{"formula": "In1 La1 Se3 Zn1", "sg": "Cmcm, orthorhombic", "xc": "r2SCAN+rVV10", "mh* along a [m0]": 0.50, "effective mass of holes in the b direction [m0]": 0.71, "m*h,∥c [m0]": 0.82}
{"formula": "F4 K1 Pd1", "sg": "Cmcm, orthorhombic", "xc": "r²SCAN", "mh* along a [m0]": 0.24, "m*h,∥c [m0]": 0.54}
{"formula": "C16H20N10O8Zn", "sg": "P-1, triclinic", "xc": "r2SCAN+rVV10", "hole effective mass at 16° from the normal to the ac plane [m0]": 2.1, "effective mass of holes at 17° to the a-axis [m0]": 30}
{"formula": "Ca5 P6 Sn2", "sg": "Pbam, orthorhombic", "xc": "r²SCAN", "m*h,∥c [m0]": 0.42, "effective mass of holes in the b direction [m0]": 0.42, "mh* along a [m0]": 0.98}
{"formula": "LiTlHgF6", "sg": "P-31c", "xc": "r²SCAN", "mh (∥ ab) [m0]": 2.7, "m*h,∥c [m0]": 2.0}
{"formula": "As1 O1 Y1 Zn1", "sg": "R-3m, rhombohedral", "xc": "r²SCAN", "mh (∥ ab) [m0]": 0.30, "m*h,∥c [m0]": 3.2}
{"formula": "Au1 Ca1 Se1 Te2 Y1", "sg": "Cmcm, orthorhombic", "xc": "r2SCAN+rVV10", "mh* along a [m0]": 0.39, "effective mass of holes in the b direction [m0]": 0.61, "m*h,∥c [m0]": 0.86}
{"formula": "Mn4 O9 Ta2", "sg": "Cc, monoclinic", "xc": "r2SCAN+U", "mh* along a [m0]": 4.0, "effective mass of holes in the b direction [m0]": 21}
{"formula": "LiPaGeS4", "sg": "Imma", "xc": "r²SCAN", "m*h,∥c [m0]": 0.64, "mh* along a [m0]": 0.79, "effective mass of holes in the b direction [m0]": 2.3}
{"formula": "F9 K3 Li2 Pb1", "sg": "P-3m1, trigonal", "xc": "r²SCAN", "mh (∥ ab) [m0]": 3.4}
{"formula": "Cl6 H1 K1 Ru1", "sg": "P-1, triclinic", "xc": "r2SCAN+rVV10", "effective hole mass along a direction 11 degrees from the crystallographic b axis [m0]": 5.4, "hole effective mass at 19° from [111] [m0]": 12}
{"formula": "Co1 Fr2 O3", "sg": "Cmcm, orthorhombic", "xc": "r2SCAN+U", "effective mass of holes in the b direction [m0]": 7.8, "mh* along a [m0]": 14, "m*h,∥c [m0]": 15}